Calculated properties

Crystal; Symmetry; Case; Method; Remark; Result
amorphous SiO2 with 4.1 OH per nm²; -; "band of the bend of OH bonded to Si (the higher in wavenumber of 2 such; one mode per cell) at the reacting site before the step O-H* + SiMe3Cl → O-SiMe3* + HCl, 1.5 nm² cell"; PBEsol; "such values missed their lab check in r2SCAN+rVV10; one small patch, and a learned potential made the glass"; harmonic wavenumber 1120 cm-1
tetragonal MoSi2(110) ∥ α-quartz SiO2(0001) (O-terminated) coincidence interface with B on an Si site; -; substituting on the most compressed Si site, one solute atom per 1.59 nm², matched at 9:7 surface cells, rotated by 19°, SiO2 strained by 4.4% and 4%; r2SCAN; "not checked against measurements; an idealized interface, with no sites tried inside the SiO2; the partner has distorted"; segregation energy from a substitutional site in bulk MoSi2 (negative if bound) -0.48 eV
reaction Ti(CH3)2Cp2* → Ti(cyclo[CCHCHCHCH])(CH3)2(Cp)* + H* on Si-terminated C54-TiSi2(111) precovered with 3.9 N(CH3)2 per nm²; -; 1.82 nm² cell; harmonic transition-state theory on r²SCAN+rVV10//rev-vdW-DF2; "the same calculation in rev-vdW-DF2 missed its lab check on clean surfaces' barriers; the surface itself rearranges; the layer rearranges into a higher form than its reference, and a lower one may exist; the search may have missed a lower arrangement of the layer; the barrier may be far too high, as the top wasn't joined to the reactant; no saddle, as the path falls straight to the products; may be too fast, as any rise to the separated fragments isn't counted"; "log10 of the forward rate constant in s⁻¹ (200 °C) -12.4; log10 of the forward rate constant in s⁻¹ (300 °C) -8.1; log10 of the forward rate constant in s⁻¹ (400 °C) -5.1; log10 of the reaction probability per collision from the gas (300 °C, if the layer doesn't block it) -20.6"
gas-phase abstraction Co(N,N,N',N'-tetramethylethylenediamine)Cl2 + NH2 → Co(CH3N(CH3)CH2CHN(CH3)CH3)Cl2 + NH3; -; tmeda: tetramethylethylenediamine; ωB97X-D3(BJ); spin-contaminated; "reaction entropy at 298 K and 1 bar 16.2 J/(mol K); zero-point contribution to the reaction enthalpy 3.7 kJ/mol"
CH3COH adsorbed on Pt(111); -; -; optB88-vdW//rev-vdW-DF2; the same calculation in rev-vdW-DF2 missed its lab check; formation energy (against CH4(g), H2O(g) and H2(g)) 1.19 eV
CO/GaN(10-10)-(NH2,H) with one NH2 on every top Ga and one H on every top N; -; coverage 1.01 per nm², reacted: CH2NO (with NH2 from the surface, on Ga); HSE06-D3//r²SCAN+rVV10; "not checked against measurements; other products may be lower"; reactive adsorption energy from the gas (negative if exothermic) -0.58 eV
bare NiSi (010) substrate (Pnma axes, b < a, c); -; C atom (bonded to 3 H and C) of intact adsorbed BuSH, coverage 0.89 per nm²; RPBE ΔSCF on r²SCAN+rVV10 geometries; "not checked against measurements; the thin slab distorts; the surface is metastable, as it has a lower form; at best metastable, as a reacted form is lower; the hole is probably overscreened in this small cell"; core-level C 1s binding-energy shift (relative to C bonded to 3 H and C in gaseous BuSH, after adding the adsorbate-free surface's work function) -1.27 eV
wurtzite AlN co-doped with In (8.33% of cation sites) and Lu (8.33% of cation sites); -; stress-free, one quasi-random Al40In4Lu4N48 cell, lowest unconstrained path found for polarization reversal in 48 formula units; r²SCAN+rVV10; -; "volume per cation site (at the transition state) 22.72 Å³; c/a ratio (at the transition state) 1.596; theoretical band gap (at the transition state) 3.3 eV"
PbF2(111) in the β phase; -; reaction Pb(PMe3)* + 2 F* → Pb vacancy + PbF2(PMe3)(g) at a top Pb atom (originally bonded to 7 F), 1.35 nm² cell; r²SCAN+rVV10; "not checked against measurements; the vacancy's form may be peculiar to r2SCAN+rVV10"; desorption energy of the etch product 2.48 eV
anatase TiO2/SnO2 (100) superlattice; -; 3 and 1 cation planes in turn, stress-free, space group Pmma; r²SCAN+rVV10; not checked against measurements; "mean bond length of Ti 1.954 Å; shortest bond of Ti 1.895 Å; effective coordination number of Ti 5.9; largest displacement of Ti from its ideal site 0.09 Å; mean bond length of Sn 2.024 Å; shortest bond of Sn 1.988 Å"
reaction H2* → 2 H* on Al-terminated Al3Ti(110) precovered with 8.6 CH3 per nm²; -; 1.4 nm² cell; r²SCAN+rVV10//rev-vdW-DF2; "not checked against measurements; the surface itself rearranges; the layer rearranges into a lower form than its reference; the layer has a lower arrangement that the search missed; the layer is metastable"; reaction energy (each species adsorbed separately) -0.69 eV
hydroxylated m-HfO2(-111) with 2.3 terminal and 2.3 bridging OH per nm²; -; reaction O-H* + BCl3 → O-BCl2* + HCl (first ligand exchange), 1.31 nm² cell; r²SCAN+rVV10; the saddle may be that of another motion; zero-point correction to the transition-state energy (relative to the separated reactants) -0.05 eV
Cu2O; Pn-3m; Na on Cu's site next to Zn on Cu's site, in its lowest form at each charge; DD-r²SCAN; not checked against measurements; "relaxation volume (charge -1, Fermi level at the valence band top) 4.0 Å³; relaxation volume (charge -1, Fermi level at the conduction band bottom) 0.7 Å³; slope of the formation energy with tensile biaxial strain in the (001) plane (charge -1, Fermi level at the valence band top, minimum over orientations) -16 meV/%; slope of the formation energy with tensile biaxial strain in the (001) plane (charge -1, Fermi level at the valence band top, maximum over orientations) -3 meV/%; slope of the formation energy with tensile strain under uniaxial stress along [110] (charge -1, Fermi level at the valence band top, minimum over orientations) -14 meV/%; slope of the formation energy with tensile strain under uniaxial stress along [110] (charge -1, Fermi level at the valence band top, maximum over orientations) 5 meV/%"
an adlayer of atomic P on Al-terminated NiAl(100); -; 1.0 nm² cell; optB88-vdW//rev-vdW-DF2; "not checked against measurements; lies above a mixture of thinner and denser layers in rev-vdW-DF2"; "mean formation energy per adsorbate (7.0 per nm², against PH3(g) and H2(g)) -1.17 eV; mean formation energy per adsorbate (8.0 per nm², against PH3(g) and H2(g)) -1.03 eV"
[VO(C2H4NO2)(H2O)3]+ in aqueous media; -; "distorted octahedral, doublet, ligand bound by 1 amine N and 1 carboxyl O; ligand, in any protonation state: glycinate"; ωB97M-V/SMD//B3LYP-D4 with no outer waters; -; "HOMO energy -10.163 eV; LUMO energy (may be a diffuse state) 0.250 eV; continuum solvation energy -413.6 kJ/mol; dipole moment (about the center of mass) 17.61 D"
trigonal Pt2Al3; P-3m1, #164; unsupported 1.9-nm-thick nanosheet with (10-10) faces, made, 16 atomic layers, both faces Al-terminated, 300 K, current along [0001]; r2SCAN; not checked against measurements; "ballistic conductance per width (Fermi level shifted by -0.2 eV) 7.28 G₀/nm; ballistic conductance per width (Fermi level shifted by -0.1 eV) 6.56 G₀/nm; ballistic conductance per width (Fermi level shifted by +0.1 eV) 5.74 G₀/nm; ballistic conductance per width (Fermi level shifted by +0.2 eV) 5.61 G₀/nm"
α-aluminum(III) oxide; R-3c, #167; Hf dopant on an Al site complexed with an Y dopant on an Al site, charge 0, spin 1/2, about C3 symmetry, nucleus: Y with 6 O at 2.09 to 2.28 Å, part of the defect, 2.82 Å from the atom with the most spin; DD-PBE0 on HSE06 geometries; "hardly checked against measurements for such a metal; the orbital term is left out, and may be large; the isotropic part lacks core polarization"; "isotropic ⁸⁹Y hyperfine coupling a -13.3 MHz; axial ⁸⁹Y hyperfine coupling b (A∥ = a + 2b) -1.05 MHz"
bare Co(0001); -; "surface Co atom (bonded to 9 Co, and to C and O of the adsorbate; level with the adsorbate-free surface's top heavy atom) beside intact adsorbed CF3COOH, coverage 1.19 per nm²"; PBEsol ΔSCF on r²SCAN+rVV10 geometries; "its lab check passed, but had no case like this; its calibration, in a metal, may not carry over; about the mean of a spin-split line"; core-level Co 2p3/2 binding energy (from the Fermi level, calibrated to one measured line) 778.34 eV
amorphous multicomponent oxide with In, Ga and Zn cations in a mole ratio of 3:2:1; -; "O atom (bonded to 2 Ga and 2 Zn; to 2 Ga and 1 Zn without the defect; 3.69 Å from the defect) at an O vacancy (charge +2; the missing O was bonded to 1 In and 2 Ga; nearest metals In at 2.3 Å, Ga at 2.3 Å, Ga at 2.4 Å, In at 2.9 Å and In at 3.4 Å)"; HSE06 on r²SCAN geometries; "such values missed their lab check; a learned potential made the glass; includes a lasting rearrangement of the glass"; quadrupole coupling C_Q of ¹⁷O 2.87 MHz
Ga-doped tetragonal (P42/nmc) Hf0.25Zr0.75O2 with Ga on 12.5% of cation sites and compensating vacancies on 3.12% of O sites; -; stress-free, one quasi-random Zr21Hf7Ga4O62 cell; HSE06 on r²SCAN+rVV10 geometries; "the same calculation in r2SCAN+rVV10 missed its lab check; the polar phase is strongly distorted; the tetragonal cell is distorted, and is tetragonal only on average"; energy relative to the polar Pca21 phase -29.7 meV per formula unit
orthorhombic (Pca2_1) ZrO2(001) ferroelectric capacitor with Ti-terminated TiN(111) electrodes at zero bias; -; 8 cation planes thick, rock-salt TiN strained to fit the film, abrupt single-domain model, polarization counted from cubic fluorite, with 1/2 O added for each outermost cation at its top interface; PBEsol on r²SCAN+rVV10 geometries; "not checked against measurements; a band edge is near the Fermi level in r2SCAN+rVV10, so carriers may spill into the film; electrons in the film probably pin an interface's barrier"; difference between the polarities in the two interfaces' mean electron barrier (polarized up minus down) 0.18 eV
gaseous W(O)H2; -; name: dihydridooxotungsten; binary-encounter-Bethe (BEB) theory on G0W0 levels//ωB97X-D3(BJ); not checked against measurements; "total electron-impact ionization cross section at 10 eV 0.0585 Å²; total electron-impact ionization cross section at 12 eV 0.431 Å²; total electron-impact ionization cross section at 15 eV 1.48 Å²; total electron-impact ionization cross section at 20 eV 3.42 Å²; total electron-impact ionization cross section at 30 eV 5.73 Å²; total electron-impact ionization cross section at 50 eV 7.39 Å²"
In-Zn-O in the amorphous phase (In:Zn at. ratio 5:1); -; "O atom (bonded to 4 In; 3.02 Å from the defect) at an O vacancy (charge +2; the missing O was bonded to 2 In and 1 Zn; nearest metals Zn at 2.3 Å, In at 2.5 Å, In at 2.9 Å, Zn at 3.2 Å and In at 3.2 Å)"; HSE06 on r²SCAN geometries; "such values missed their lab check; a learned potential made the glass; the sign means little, as η is near 1"; quadrupole coupling C_Q of ¹⁷O -2.09 MHz
the transition state in the aqueous cleavage of the Si-H bond of Si(SiH3)3-H (a cluster model of silicon) by HF; -; "1 further explicit water, etchant at 1 mol/L, direct path with no adduct; at this point: Si-F forms, Si-H breaks and 2 H transfers"; ωB97M-V/SMD//B3LYP-D4; -; "Si-H Wiberg bond order (bond to the leaving group) 0.58; intrinsic atomic orbital charge on the central Si 0.48 e; intrinsic atomic orbital charge on the leaving H -0.26 e; Si-F Wiberg bond order (forming bond) 0.42"